Simulation summary

Compound; Symmetry; Functional; avg. Im ε_inter for λ from 800 to 2500 nm
LaIrAl; Pbcm, No. 57; r2SCAN meta-GGA; 24
Ca2Rh3Ir2B4; Fmmm; r2SCAN meta-GGA; 19
Cu₂GeTe₂Se; Imm2, No. 44; r²SCAN+rVV10; 13
Mg₄NbPd₅; P4/mmm, No. 123; r2SCAN meta-GGA; 41
ScOsB2; Pnma; r2SCAN meta-GGA; 25
LaRhIrGe₂; I4̄m2, No. 119; r2SCAN meta-GGA; 23
Zr3As2P; Immm; r2SCAN meta-GGA; 24
Ti3GaN; P4/mbm; r2SCAN meta-GGA; 30
Sc₃NiRh₂In₃; P6̄2m, No. 189; r2SCAN meta-GGA; 33
ScTi₃Ru₄; Pmmm, No. 47; r2SCAN meta-GGA; 13
TiVMn; Imma, No. 74; r2SCAN meta-GGA; 43
V8Os; I4/mmm; r2SCAN meta-GGA; 27
Mg₂Ir₂Ge; P4/mbm, No. 127; r2SCAN meta-GGA; 9.9
NbGa3; I4/mmm; r2SCAN meta-GGA; 11
Hf₂Mo₂C₃; C2/m, No. 12; r2SCAN meta-GGA; 23
zinc germanium arsenide; R3m, No. 160; r2SCAN meta-GGA; 7.4
FeNi₅Pt₂; I4/mmm, No. 139; r2SCAN meta-GGA; 55
La₃BiS₂; P3̄m1, No. 164; r²SCAN+rVV10; 17
V₅MnRu₄; P4/mmm, No. 123; r2SCAN meta-GGA; 39
LaCo₂SiP; I4mm, No. 107; r2SCAN meta-GGA; 21
Y6SbP3S2; C2/m; r2SCAN meta-GGA; 2.3
Rh₅Al₂Si; Pbam, No. 55; r2SCAN meta-GGA; 44
Ni2AlSi3; C2221; r2SCAN meta-GGA; 22
Ti₅Fe₄Ga; P4/mmm, No. 123; r2SCAN meta-GGA; 36
HfSiP; P4/nmm, No. 129; r2SCAN meta-GGA; 16
Mg₂AgSn; P4/mmm, No. 123; r2SCAN meta-GGA; 17
V4Mo3Cr2; C2/m; r2SCAN meta-GGA; 50
Sc2Pt5Al; Pbam; r2SCAN meta-GGA; 29
Ca₂Rh₅AlSi₂; P4/mbm, No. 127; r2SCAN meta-GGA; 31
ScZrZn₂Ga₂; P3̄m1, No. 164; r2SCAN meta-GGA; 32
WFeNi₂; I4/mmm, No. 139; r2SCAN meta-GGA; 37
Sr₄AsP₂; I4̄2d, No. 122; r²SCAN+rVV10; 6.8